Simulation summary

Task: estimate the HSE06 hybrid DFT result for an Al-for-Si substitution (Al_Si) (next to 3 Ge and 1 Si) in triclinic Sn3Ge2Si2 [#1] (1 of 8 replaced).
Answer: computed energy gap between occupied and unoccupied states 0.000 eV